Simulation summary

[SevenNet-0 (machine-learned potential)] Ru4Ni in Immm, (001) surface, 13.1 Å film: surface energy σ = 3.19 J/m2
[LAK] Ti₃Al(101̄0) in P6₃/mmc, 4.9 Å thick film (remark: doubtful: it includes the strain energy of another functional's geometry): surface energy σ = 2.18 J/m2
[r2SCAN] Ir₄Rh(101̄1) in R3̄m, 9.3 Å thick film: surface energy σ = 3.02 J/m2
[vdW-DF] Ir₂PdSn₄(101̄1) in R3̄m, 10.8 Å thick film (remark: doubtful: it includes the strain energy of another functional's geometry): surface energy σ = 0.90 J/m2
[r2SCAN] MgV₄S₈(001) in F4̄3m, 14.6 Å thick film: surface energy σ = 0.32 J/m2
[r²SCAN+D3(BJ)-ATM] Ti₆CN₂O₃(100) in C2/m, 19.1 Å thick film: surface energy σ = 1.77 J/m2
[MEAM (force field)] Co₂Cu₅(112̄0) in R3̄m, 6.2 Å thick film: surface energy σ = 1.60 J/m2
[HSE06] Sc₆AlN₇(001) in C2/m, 13.8 Å thick film: surface energy σ = 1.96 J/m2
[HSE06] Mg2Y3Sc in P4/mmm, (101) surface, 13.9 Å film (remark: doubtful: it includes the strain energy of another functional's geometry): surface energy σ = 1.03 J/m2
[PBEsol] VCoPtPd(100) in I4̄m2, 5.6 Å thick film (remark: doubtful): surface energy σ = 2.69 J/m2
[HSE06] Sc₃Rh₄Zn(101̄0) in R3̄m, 6.4 Å thick film (remark: doubtful: it includes the strain energy of another functional's geometry): surface energy σ = 2.00 J/m2
[HSE06] AgCd₂GaSe₄(010) in Cm, 10.4 Å thick film: surface energy σ = 0.21 J/m2
[r2SCAN] CaAgGa₄(110) in C2/m, 10.2 Å thick film (remark: doubtful: the cells may differ in a second way, such as a distortion that only some of them made, so their differences needn't come from the stated change): surface energy σ = 0.73 J/m2
[r2SCAN] BaMn₂Ge₂(100) in I4/mmm, 4.0 Å thick film (remark: doubtful: it includes the strain energy of another functional's geometry): surface energy σ = 1.00 J/m2
[r²SCAN+rVV10] Co₄AgAl₅(110) in P4/mmm, 6.0 Å thick film: surface energy σ = 2.37 J/m2
[PBEsol+D3(BJ)] KAg₃Te₂(110) in C2/m, 8.6 Å thick film (remark: doubtful: it includes the strain energy of another functional's geometry): surface energy σ = 0.65 J/m2